Within r2SCAN+rVV10, VMo₄Si₁₀ (I4/mmm) is found to have a density of states within about 0.4 eV of the Fermi energy of 0.197 states/eV per atom.

A neutral H interstitial in YScSe2 (R3m) (28-atom cell) was studied in r²SCAN, where its density of states within about 0.4 eV of the Fermi energy equals 0.454 states/eV per atom.

The point defect Al_Zn (12-fold site) in Hf₃Zn₃N (Fd3̄m) (site fraction 1/12) was studied in OFR2, where its density of states within about 0.4 eV of the Fermi energy equals 0.567 states/eV per atom.

Within r²SCAN, Al substituting for Zn (site 3 of 3) in Ca2Zn4Ga3Si (P-4m2) (1 in 12) is found to have a density of states within about 0.4 eV of the Fermi energy of 0.283 states/eV per atom.

Zr₆V₅BiC₂ (R3m) (middle pair) was studied in GGA-PBEsol (remark: doubtful: the cells may differ in a second way, such as a distortion that only some of them made, so their differences needn't come from the stated change), where its density of states within about 0.4 eV of the Fermi energy equals 1.084 states/eV per atom.

Within GGA-PBEsol, a neutral Ru-on-Br antisite in K2RuBr6 (Fm-3m) (36-atom cell) is found to have a density of states within about 0.4 eV of the Fermi energy of 0.500 states/eV per atom and a maximum local spin moment of 1.035 μ_B.

The neutral point defect Se_S (site 3 of 3) in Sn₄S₃SeTe₄ (P3m1) (36-atom simulation cell) was studied in DFT-LDA, where its density of states within about 0.4 eV of the Fermi energy equals 0.352 states/eV per atom.

Within TM, the point defect P_Te in Pd₂BiTe₃ (P3̄m1) (site fraction 1/18) is found to have a density of states within about 0.4 eV of the Fermi energy of 0.488 states/eV per atom.

The neutral point defect V_In (6-fold site) in AuAg₄In₇ (Amm2) (24-atom simulation cell) was studied in HSE, where its density of states within about 0.4 eV of the Fermi energy equals 0.328 states/eV per atom.

Within LAK, IrNiSi (P4/nmm) is found to have a density of states within about 0.4 eV of the Fermi energy of 0.805 states/eV per atom.

The point defect Cl_O (site 1 of 2) in paramelaconite (Cu₄O₃) (site fraction 1/12) was studied in r²SCAN, where its density of states within about 0.4 eV of the Fermi energy equals 0.265 states/eV per atom, its degree of spin polarisation around E_F equals -37.52 %, its net μ_spin per cell equals 6.878 μ_B and its maximum local spin moment equals 0.612 μ_B.

Within r²SCAN, the point defect Ga_Cu in L11 PtCu (site fraction 1/16) is found to have a density of states within about 0.4 eV of the Fermi energy of 0.469 states/eV per atom.

Within r2SCAN+D3(BJ)-ATM, the neutral point defect V_Ag (site 3 of 4) in Au₄Ag₇Sb (C2/m) (36-atom simulation cell) is found to have a density of states within about 0.4 eV of the Fermi energy of 0.254 states/eV per atom.

The point defect Fe_Co in ScCoSn₄ (Fmmm) (site fraction 1/4) was studied in HSE12s (remark: doubtful: the cell isn't fully relaxed), where its density of states within about 0.4 eV of the Fermi energy equals 0.430 states/eV per atom, its degree of spin polarisation around E_F equals 10.76 %, its net μ_spin per cell equals 8.521 μ_B and its maximum local spin moment equals 3.357 μ_B.

Ti₂Pd₅Cu (I4/mmm) was studied in GGA-PBEsol, where its density of states within about 0.4 eV of the Fermi energy equals 1.101 states/eV per atom, its degree of spin polarisation around E_F equals 26.85 % and its maximum local spin moment equals 0.357 μ_B.

The point defect Ti_Nb in NbMo₃ (P4/mmm) (site fraction 1/8) was studied in r²SCAN, where its density of states within about 0.4 eV of the Fermi energy equals 0.529 states/eV per atom.

The point defect In_Ge (site 1 of 3) in Pt₂Ni₁₂Ge₇ (P6̄) (site fraction 1/14) was studied in r2SCAN+SOC, where its density of states within about 0.4 eV of the Fermi energy equals 0.490 states/eV per atom.

The neutral point defect Rh_Sc in ScRh₂NiB (P4/mmm) (30-atom simulation cell) was studied in r²SCAN, where its density of states within about 0.4 eV of the Fermi energy equals 0.476 states/eV per atom, its degree of spin polarisation around E_F equals -29.95 %, its net μ_spin per cell equals 3.615 μ_B and its maximum local spin moment equals 1.765 μ_B.

The point defect Ta_Zr in Zr₂AgS₄ (I4₁/amd) (site fraction 1/8) was studied in mBEEF, where its density of states within about 0.4 eV of the Fermi energy equals 0.342 states/eV per atom.

Within LAK, rocksalt ScS is found to have a density of states within about 0.4 eV of the Fermi energy of 0.542 states/eV per atom.

Within GGA-PBEsol, La₂Au₃AgAl₄ (P4̄m2) is found to have a density of states within about 0.4 eV of the Fermi energy of 0.553 states/eV per atom.

InB₅P₃As₃ (Cm) was studied in GGA-PBEsol, where its density of states within about 0.4 eV of the Fermi energy equals 0.116 states/eV per atom.

Within PBEsol+U+SOC, the point defect Br_Cl (6-fold site) in Suzuki-type Li₆FeCl₈ (12.5% Br substitution) (remark: doubtful: the average over energy may be far from the value at the Fermi level itself, and can even change the other way) is found to have a density of states within about 0.4 eV of the Fermi energy of 0.187 states/eV per atom.

Within DFT-LDA, the neutral point defect Cᵢ in Sc₂CoNiGa₁₀ (P4/mmm) (28-atom simulation cell) is found to have a density of states within about 0.4 eV of the Fermi energy of 0.349 states/eV per atom.

The point defect As_Ru in Ru₂Al₃ (I4/mmm) (5.56% As substitution) was studied in r²SCAN, where its density of states within about 0.4 eV of the Fermi energy equals 0.239 states/eV per atom.

Sn substituting for Ta (next to 12 Co and 4 Ta) in TiTa3Co8 (P-4m2) (1 in 6) was studied in r²SCAN, where its density of states within about 0.4 eV of the Fermi energy equals 1.032 states/eV per atom, its degree of spin polarisation around E_F equals -6.91 %, its net μ_spin per cell equals 21.28 μ_B and its maximum local spin moment equals 1.537 μ_B.

The point defect Ir_Rh in Mg₂RhAl₃ (R3̄m) (25% Ir substitution) was studied in DFT-LDA, where its density of states within about 0.4 eV of the Fermi energy equals 0.359 states/eV per atom.

Within r²SCAN, RhNiSiGe₃ (Cm) is found to have a density of states within about 0.4 eV of the Fermi energy of 0.319 states/eV per atom and an enthalpy of mixing ΔH_mix from the R3̄m end members RhNiSi₄ and RhNiGe₄ of 28.28 meV atom⁻¹.

A neutral Te interstitial in TaMo3Se4Te4 (P1) (24-atom cell) was studied in r2SCAN+rVV10 (remark: doubtful: the cells may differ in a second way, such as a distortion that only some of them made, so their differences needn't come from the stated change), where its density of states within about 0.4 eV of the Fermi energy equals 0.233 states/eV per atom.

The neutral point defect Ir_Li in KLi₆IrO₆ (R3̄m) (28-atom simulation cell) was studied in OFR2 (remark: doubtful: the run may have ended in a false, metastable or unconverged electronic or spin state), where its density of states within about 0.4 eV of the Fermi energy equals 0.347 states/eV per atom, its degree of spin polarisation around E_F equals -11.37 %, its net μ_spin per cell equals 0.845 μ_B and its maximum local spin moment equals 0.295 μ_B.

A neutral In vacancy (next to 1 Ge and 5 S) in In4GeS3 (I4/mmm) (32-atom cell) was studied in r²SCAN, where its density of states within about 0.4 eV of the Fermi energy equals 0.200 states/eV per atom.

Within AM05, the point defect Ge_Al in Ir₃RhAl₄ (I4/mmm) (site fraction 1/16) is found to have a density of states within about 0.4 eV of the Fermi energy of 0.412 states/eV per atom.